First-principles data

When the Cu-Sr pair (Cu_i–Sr_Hf) in baddeleyite-type hafnium(IV) oxide (charge +2, spin 1/2, about C1 symmetry, nucleus: Hf with 7 O at 2.03 to 2.26 Å, 3.12 Å from the atom with the most spin) is calculated with r2SCAN on HSE06 geometries (remark: the isotropic part lacks core polarization), the isotropic component of the ¹⁷⁷Hf hyperfine tensor is -7.02 MHz and the dipolar ¹⁷⁷Hf hyperfine coupling constant T (A∥ = a_iso + 2T) is -0.34 MHz.